* W2C(101) on top of PbS(111): r2SCAN+rVV10 (remark: this method failed a lab check: work of separation) interface separation energy 2.20 J m-2